DFT results

bare TiN(100) surface, reaction [C5H7O2]* + WCl5 → Cl* + [C5H7O2]WCl4* at a full inhibitor layer of acetylacetone (enol) (bound by Hacac → C5H7O2* + ½ H2; 3.4 per nm²), 1.78 nm² cell
functional: r2SCAN+rVV10
reacting W–O bond distance at the saddle point: 2.51 Å
reacting Cl–Ti bond distance at the saddle point: 2.50 Å
reacting W–Cl bond distance at the saddle point: 2.66 Å